hybrid DFT (HSE06) run on hexagonal La2O3, N(O)-Zr(La) associate, in its lowest form at each charge (remark: not checked against measurements) finished: relaxation volume for q = -2, E_F at the VBM = 2.5 Å³, defect relaxation volume in charge state -2 at E_F = E_CBM = 0.8 Å³, dE_f/dε_∥ ((001) biaxial strain, tension positive, charge state -2, E_F = E_VBM) = -60 meV/%, strain derivative of the defect formation energy for uniaxial stress along [100] (tensile strain positive), charge state -2, E_F at the VBM, minimum over defect orientations = -79 meV/%, maximum strain derivative of the defect formation energy over orientations, uniaxial tension along [100], charge state -2, Fermi level at the VBM = 24 meV/%
DFT (r2SCAN) run on TaB2 [P6/mmm], C trapped at a vacancy of B, C next to 3 B (remark: the real crystal is probably full of vacancies, unlike this ideal one; rough, from a coarse k-mesh) finished: relaxation volume = 0.6 Å³
hybrid DFT (HSE06) run on ordered Hf0.5Zr0.5O2 [Pc], Sc(Hf)-Sc(Hf) associate, an ordered alloy, in its lowest form at each charge (remark: not checked against measurements) finished: relaxation volume in charge state 0 = 3.5 Å³, biaxial strain coefficient of the formation energy, (001) plane, tensile strain positive, charge state q = 0 = 2 meV/%, ∂E_form/∂ε for [100] uniaxial loading with free lateral relaxation, tensile strain positive, charge 0 = 49 meV/%
DFT (r2SCAN) run on Ta5N6 [P63/mcm], H migration by the interstitial mechanism, at the highest saddle for diffusion along [001], H next to 1 N (remark: the real crystal is probably full of vacancies, unlike this ideal one; rough, from a coarse k-mesh) finished: relaxation volume = 1.5 Å³
hybrid DFT (HSE06) run on diamond cubic Si [Fd-3m], Sb on Si's site next to Te on Si's site, in its lowest form at each charge (remark: the pair may not be bound) finished: relaxation volume for q = +2, E_F at the VBM = 25.2 Å³, defect relaxation volume in charge state +2 at E_F = E_CBM = 19.5 Å³, dE_f/dε_∥ ((001) biaxial strain, tension positive, charge state +2, E_F = E_VBM) = -194 meV/%, strain derivative of the defect formation energy for uniaxial stress along [110] (tensile strain positive), charge state +2, E_F at the VBM, minimum over defect orientations = -106 meV/%, maximum strain derivative of the defect formation energy over orientations, uniaxial tension along [110], charge state +2, Fermi level at the VBM = -75 meV/%
DFT (r2SCAN) run on TiC [Fm-3m], N at a vacancy trap on the C sublattice, N next to 6 Ti (remark: rough, from a coarse k-mesh) finished: relaxation volume = -1.7 Å³
DFT (r2SCAN) run on Ag [Fm-3m], Cl bound to a monovacancy, Cl next to 12 Ag (remark: rough, from a coarse k-mesh) finished: relaxation volume = 3.6 Å³
DFT (r2SCAN) run on θ-Al2O3 [C2/m], interstitial Mo, in the lowest form on its migration path (remark: a rival form or path lies close; not checked against measurements) finished: relaxation volume for q = +2, E_F at the VBM = 15.7 Å³, defect relaxation volume in charge state +2 at E_F = E_CBM = 30.1 Å³
DFT (r2SCAN) run on anatase TiO2, Ni(i), in the lowest form on its migration path (remark: a rival form or path lies close; not checked against measurements) finished: relaxation volume for q = +2, E_F at the VBM = 6.8 Å³, defect relaxation volume in charge state +2 at E_F = E_CBM = 5.7 Å³
hybrid DFT (HSE06) run on HfO2 [Pca21], La(Hf)-Si(Hf) associate, in its lowest form at each charge (remark: not checked against measurements) finished: relaxation volume for q = -1, E_F at the VBM = 16.0 Å³, defect relaxation volume in charge state -1 at E_F = E_CBM = 14.6 Å³, dE_f/dε_∥ ((001) biaxial strain, tension positive, charge state -1, E_F = E_VBM) = -340 meV/%, strain coefficient of the formation energy for uniaxial stress along [100], tension positive, charge state q = -1, E_F = VBM = -129 meV/%
DFT (r2SCAN) run on 4H-SiC [P63mc], Si(C)-Va(C) associate, in its lowest form at each charge (remark: not checked against measurements) finished: relaxation volume for q = +1, E_F at the VBM = 13.6 Å³, defect relaxation volume in charge state +1 at E_F = E_CBM = 13.9 Å³, dE_f/dε_∥ ((001) biaxial strain, tension positive, charge state +1, E_F = E_VBM) = -318 meV/%, strain derivative of the defect formation energy for uniaxial stress along [100] (tensile strain positive), charge state +1, E_F at the VBM, minimum over defect orientations = -199 meV/%, maximum strain derivative of the defect formation energy over orientations, uniaxial tension along [100], charge state +1, Fermi level at the VBM = -19 meV/%
RPBE run on Co [P63/mmc], F(i), ferromagnetic, most stable site, F next to 6 Co (remark: rough, from a coarse k-mesh) finished: relaxation volume = 14.8 Å³